4H-SiC (P63mc), S on C's site next to a vacancy of Si, 4H polytype, charge -1, spin 1/2, on the hexagonal site of C and the quasi-cubic site of Si, about C1 symmetry, nucleus: S with 3 Si at 2.16 to 2.18 Å, part of the defect, 3.02 Å from the atom with the most spin by r²SCAN on HSE06 geometries (remark: the isotropic part lacks core polarization) -> isotropic hyperfine parameter a for ³³S 8.24 MHz, ³³S axial hyperfine coupling constant b (where A∥ = a + 2b) 1.58 MHz
bcc Ta, vacancy-assisted diffusion of substitutional silver on tantalum sites, path: the lowest for long-range travel by RPBE (remark: the same calculation in PBEsol missed its lab check) -> migration volume (positive if pressure raises the barrier) 1.7 Å^3, rate of change of the diffusion barrier with equibiaxial tensile strain in the (110) plane, lowest value over orientations -55 meV/%, strain derivative of the migration barrier for biaxial strain in the (110) plane (tensile positive), maximum over orientations 15 meV/%, strain coefficient of the migration energy under uniaxial tension along [100] -5 meV/%
wurtzite GaN with Sr on 8.33% of the cation sites and Sn on 8.33% of the cation sites, stress-free, one quasi-random Ga40Sr4Sn4N48 cell by HSE06 (remark: not checked against measurements) -> static dielectric constant in the c-plane, strain-clamped 10.23, εzz (static, z ∥ c) at constant strain 11.56
Al2O3 on Al0.25Ga0.75N(0001), Ga atom (bonded to 3 N at 1.92 to 1.95 Å and 1 S at 2.26 Å; bonded to the added S; 1.7 Å into the Al0.25Ga0.75N from the interface at the N face (000-1) of Al0.25Ga0.75N) at an N dangling bond (backed by two Ga and one Al) with S in place of the N (charge 0; 0.6 Å into the Al0.25Ga0.75N from the interface at the N face (000-1) of Al0.25Ga0.75N) in a stack by HSE06 ΔSCF (remark: atoms' shifts narrowly missed their lab check; one small model of the interface; the glass has partly ordered) -> Ga 2p XPS peak shift towards higher binding energy from the mean peak position inside defect-free Al0.25Ga0.75N 0.26 eV
monoclinic ZrO2 (P21/c), defect pair of carbon on the oxygen site and nitrogen on the oxygen site, charge 0, spin 1/2, on the O site with 4 Zr at a mean 2.21 Å and the O site with 3 Zr at a mean 2.09 Å, about C1 symmetry, nucleus: Zr with 6 O at 2.07 to 2.31 Å and 1 C at 2.41 Å, 3.69 Å from the atom with the most spin by r²SCAN on HSE06 geometries (remark: this charge is never the stable one; the sign means little, as η is near 1) -> ⁹¹Zr quadrupole coupling constant CQ -34.3 MHz
monoclinic HfO2 (P21/c), defect pair of tungsten on the hafnium site and an oxygen vacancy, charge +2, spin 1, on the O site with 3 Hf at a mean 2.08 Å, about C1 symmetry, nucleus: W with 6 O at 1.93 to 2.23 Å, part of the defect and with the most spin by HSE06 (remark: transition-metal guests' couplings missed their lab check; the orbital term is left out, and may be large; the isotropic part lacks core polarization; in a test radical the isotropic part was over 25% off the all-electron value) -> axial part b of the tungsten-183 hyperfine interaction (A∥ = a_iso + 2b) 13.6 MHz
diamond (C), defect pair of aluminum at a substitutional site and germanium at a substitutional site, ground-state structure at each charge state q by DD-r²SCAN (remark: the pair may not be bound) -> lowest eigenvalue of the elastic dipole tensor in charge state 0 (positive for lattice expansion) 33.2 eV, middle principal value of the elastic dipole tensor Pij at q = 0 (positive = expands the crystal) 68.0 eV, elastic dipole tensor, max. principal value (q = 0, > 0 for expansion) 68.0 eV
unfunctionalized RuO2(110), ordered monolayer of the thiol C12H26S (R-SH → RS* + H*, R = dodecyl, H* on a surface anion), Γ = 5.1 molecules nm⁻², 2/cell by rev-vdW-DF2 (remark: this kind of calculation missed its lab check; r2SCAN+rVV10's magnetism here may be an artefact; such changes were mostly too negative; a packing that reacted further is lower, so the layer may not last; without spin, though the layer may be magnetic) -> coating-induced work function change -2.15 eV
an O vacancy with added S near the interface of amorphous HfO2 on amorphous InGaZnO4, 5.7 Å into the amorphous HfO2 from interface 1 by HSE06 (remark: one site in one model; the passivant doesn't stay bonded at the defect; its depth differs with its charge) -> total spin magnetic moment (q = +5) 1 Bohr magnetons, distance from the S atom to its nearest bonded neighbor, O, in the +5 charge state 1.518 Å, q_IAO(S), charge state +5 1.23 e, largest atomic Hirshfeld spin population, on S, charge state +5 0.57 Bohr magnetons
NbN (Fm-3m), relaxed [111] tensile loading at a fixed hydrostatic pressure of 8 GPa, with the pressurized crystal as the stress and strain reference by r²SCAN (remark: in r2SCAN the structure is unstable, or nearly so, even before it's strained) -> transverse strain along [1-10] at 40% tensile strain -9.0 %, transverse strain along [1-10] at 42.5% tensile strain -9.1 %, transverse strain along [1-10] at 45% tensile strain -9.3 %, transverse strain along [1-10] at 47.5% tensile strain -9.4 %, transverse strain along [1-10] at 50% tensile strain -9.6 %, transverse strain along [1-10] at 52.5% tensile strain -9.8 %
amorphous Ga-Zn mixed oxide with a molar Ga-to-Zn ratio of 1:2, O atom (bonded to 1 Ga and 3 Zn; 3.37 Å from the defect) at an O vacancy (charge 0; the missing O was bonded to 2 Ga and 1 Zn; nearest metals Zn at 1.5 Å, Ga at 1.9 Å, Ga at 2.4 Å, Zn at 3.2 Å and Zn at 3.4 Å) by r²SCAN (remark: such values missed their lab check; a learned potential made the glass) -> C_Q (e²qQ/h) of ¹⁷O 1.95 MHz, quadrupole asymmetry parameter η 0.44
Si(110) covered with hydrogen except at the reacting site, band of the Ge-H stretch of GeH3 bonded to Si (4 modes per cell) at the reacting site after the step Ge2H6(g) → GeH3* + GeH3* (at two top atoms that face each other across a trough (bare Si and bare Si)), in-plane cell area of 1.3 nm² by r²SCAN+rVV10 (remark: the product may have lower forms) -> average interatomic distance in the bonds that stretch 1.529 Å, k∥ (Cartesian, interatomic, along the bond) 15.7 eV/Å²